crystal, space group, case, method, remark, electron affinity [eV], experiment
CsKSe (110), #216, 5.7 Å thin film, revTPSS, -, 1.12, -
InN4ScY2 (010), #8, 8.4 Å thin film, GGA-PBE, -, 2.61, -
GaAlPSb, R3m, "(11-20) surface, 8.2 Å film", GGA-PBEsol, -, 4.18, -
tetradymite-type Sb2SeTe2, -, "two-dimensional crystal, 1L", HSE, -, 4.14, -
GaInMgO4 (11-20), #160, 6.6 Å thin film, DFT-LDA, -, 4.47, -
MgO3Zn2 (010), #44, 19.4 Å thin film, HSE06@PBE, -, 4.28, -
HgMgTe2, R3m, "(11-20) surface, 9.2 Å film", DFT-LDA, -, 4.34, -
HfSSe, #156, "two-dimensional crystal, 1L", r²SCAN, doubtful, 5.03, -
auric sulfide (010), #43, 10.6 Å thin film, r²SCAN, -, 4.91, -
magnesium oxide (110), #225, 4.5 Å thin film, PBEsol+D3(BJ), -, 3.28, MgO (Fm-3m): electron affinity 1 eV
La2ScInO6, P21/c, "(010) surface, 5.9 Å film", GGA-PBEsol, -, 2.61, -
aluminum nitride, -, "thin film exposing the (001) face, roughly 10 Å in thickness, outermost Al sites occupied by Sc", r²SCAN+rVV10, -, 1.80, -
AlC2V (11-20), #156, 6.8 Å thin film, GGA-PBE, -, 3.93, -
AlGa3In2S2Se4, -, two-dimensional crystal, r²SCAN, doubtful, 3.76, -
anatase-type ZrO2, I41/amd, "(001) surface, 8.1 Å film", PW91, -, 2.75, ZrO2 (phase not stated): electron affinity 2.5 eV
germanium selenide, -, "C_Ge defect in a sheet, +0.75% in-plane biaxial strain, 1 in 16 substituted", HSEsol, -, 4.01, -
GaAl3N4, Pmn21, "(100) surface, 4.7 Å film", GGA-PBEsol, -, 3.65, -
Sr2HfZrO6, P21/c, "(001) surface, 8.8 Å film", HSE06@PBE, -, 1.86, -
clinoenstatite-type magnesium metagermanate (001), -, 10.3 Å thin film, HSEsol, -, 4.17, -
CdHgSeTe (11-20), #160, 4.5 Å thin film, rev-vdW-DF2, -, 3.93, -
wurtzite gallium arsenide (11-20), -, 8.1 Å thin film, RPBE, -, 3.45, GaAs (F-43m): electron affinity 4.07 eV (300 K)
rhombohedral bismuth(III) selenide, #166, "two-dimensional crystal, 2-layer", vdW-DF, -, 5.03, -
Hf3S4Se2, #12, "two-dimensional crystal, 1L", DFT-LDA, -, 5.42, -
MgO4Zn3 (010), #8, 4.9 Å thin film, DFT-LDA, -, 4.04, -